WC run on Cs8S2SeTe in C2/m, monoclinic (remark: doubtful: it includes the strain energy of another functional's geometry) finished: mixing energy relative to Cs4SSe and Cs4STe in the R-3m structure = 1.584 meV atom⁻¹